Computed values

Zr2N (P-3m1), (10-10) surface, 11.3 Å film; r2SCAN; surface energy: 2.39 J m⁻²
YTi2Co2 (No. 139), (100) face, d_slab = 12.3 Å; r²SCAN+rVV10; surface energy: 2.17 J m⁻²
TiNb2 (No. 139), (110) face, d_slab = 11.5 Å; r2SCAN; surface energy: 2.06 J m⁻²
IrCuZnGa (No. 119), (100) face, d_slab = 5.7 Å; r2SCAN; surface energy: 1.64 J m⁻²
Mg3WRh4 (I4/mmm), (100) surface, 6.5 Å film; r2SCAN; surface energy: 1.94 J m⁻²
FeIr2Rh (I4/mmm), (100) surface, 7.6 Å film; TM (remark: doubtful: it includes the strain energy of another functional's geometry); surface energy: 3.30 J m⁻²
Co2PdNi4 (No. 160), (11-20) face, d_slab = 6.3 Å; PBEsol; surface energy: 2.41 J m⁻²
CaFePN (P4/nmm), (100) surface, 7.3 Å film; HSE06 (remark: doubtful: it includes the strain energy of another functional's geometry); surface energy: 1.14 J m⁻²
Ba2Zn2Al (No. 12), (010) face, d_slab = 7.4 Å; r2SCAN; surface energy: 0.50 J m⁻²
CaNiGa4 (No. 51), (001) face, d_slab = 6.8 Å; HSE06 (remark: doubtful: it includes the strain energy of another functional's geometry); surface energy: 0.76 J m⁻²
Rh2Pt7 (No. 162), (10-10) face, d_slab = 4.1 Å; PBEsol; surface energy: 2.50 J m⁻²
Ba2SrPd (No. 71), (010) face, d_slab = 12.1 Å; rev-vdW-DF2 (remark: doubtful: it includes the strain energy of another functional's geometry); surface energy: 0.43 J m⁻²
Y2Sb (No. 139), (100) face, d_slab = 4.4 Å; HSE06 (remark: doubtful: it includes the strain energy of another functional's geometry); surface energy: 0.96 J m⁻²
Rb2NaP (No. 194), (10-10) face, d_slab = 13.7 Å; r²SCAN+SOC (remark: doubtful: it includes the strain energy of another functional's geometry); surface energy: 0.45 J m⁻²
MgHf2S4 (No. 12), (001) face, d_slab = 11.0 Å; r2SCAN; surface energy: 1.75 J m⁻²
LaY4Ag (No. 123), (101) face, d_slab = 10.4 Å; HISS+SOC (remark: doubtful: it includes the strain energy of another functional's geometry); surface energy: 1.05 J m⁻²
MoZnInF6 (No. 149), (11-20) face, d_slab = 11.0 Å; N12 (remark: doubtful: it includes the strain energy of another functional's geometry); surface energy: 0.41 J m⁻²
rutile titanium dioxide (No. 136), (110) face, d_slab = 9.8 Å; PBEsol; surface energy: 0.85 J m⁻² [expt.: TiO2 (rutile, P42/mnm): mean surface energy = 2.2 J/m² (surface enthalpy)]
Ca4YSe5 (No. 87), (110) face, d_slab = 13.0 Å; HSE06 (remark: doubtful: it includes the strain energy of another functional's geometry); surface energy: 0.64 J m⁻²
GeO2 (germanium dioxide) (No. 62), (100) face, d_slab = 9.7 Å; HSE06; surface energy: 1.49 J m⁻²
LiSrP (No. 194), (11-20) face, d_slab = 6.5 Å; PET-MAD-S 1.6 (machine-learned potential); surface energy: 1.02 J m⁻²
BaPt2In (No. 194), (10-10) face, d_slab = 12.0 Å; r2SCAN; surface energy: 1.22 J m⁻²
BPSe4 (No. 82), (100) face, d_slab = 11.2 Å; optB86b-vdW (remark: doubtful: it includes the strain energy of another functional's geometry); surface energy: 0.44 J m⁻²
MgScIr2Ga2 (P-3m1), (11-20) surface, 4.3 Å film; PET-OMat-S (machine-learned potential); surface energy: 1.38 J m⁻²